Simulation summary

We ran OFR2 on BaSrZn in P4/mmm (remark: doubtful: it includes the strain energy of another functional's geometry) and found that its ΔHf is -0.1 eV atom⁻¹.

When Ba2BiSb2 in Immm is calculated with r2SCAN, the ΔHf is -1.0 eV atom⁻¹.

We ran r2SCAN on Hf3Zr in Pm-3m and found that its ΔHf is 0.1 eV atom⁻¹.

We ran MS2 on C6GeSi5 in P31m (remark: doubtful: it includes the strain energy of another functional's geometry) and found that its ΔHf is -0.2 eV atom⁻¹.

We ran vdW-DF3-opt1 on BeCd3SeTe3 in Cm and found that its ΔHf is -0.4 eV atom⁻¹.

When Sc2SeS in P63/mmc is calculated with r2SCAN, the ΔHf is -2.0 eV atom⁻¹.

When Ba2CuPt in R3m is calculated with SevenNet-0 (machine-learned potential), the ΔHf is -0.6 eV atom⁻¹.

We ran RPA@r2SCAN on CaFNSr in R3m and found that its ΔHf is -2.0 eV atom⁻¹.

We ran PBEsol on GeLa2Ru2Si in P4mm and found that its ΔHf is -0.7 eV atom⁻¹.

We ran PBEsol on B2Ba2MgO6 in R-3m and found that its ΔHf is -2.9 eV atom⁻¹.

We ran AM05 on BaIn2Y in P4/mmm (remark: doubtful: it includes the strain energy of another functional's geometry) and found that its ΔHf is -0.5 eV atom⁻¹.

We ran PET-OMat-S (machine-learned potential) on Pt3Rh in P63/mmc and found that its ΔHf is 0.0 eV atom⁻¹.

When Ba2Bi2O2Te2S in C2/m is calculated with HSE06, the ΔHf is -1.5 eV atom⁻¹.

We ran HSE06 on HgPb4S5 in I4 and found that its ΔHf is -0.5 eV atom⁻¹.

When LaIrGa3 in I4mm is calculated with PBEsol, the ΔHf is -0.7 eV atom⁻¹.

We ran PET-OMat-S (machine-learned potential) on In2Ga3As3P2 in R3m and found that its ΔHf is -0.3 eV atom⁻¹.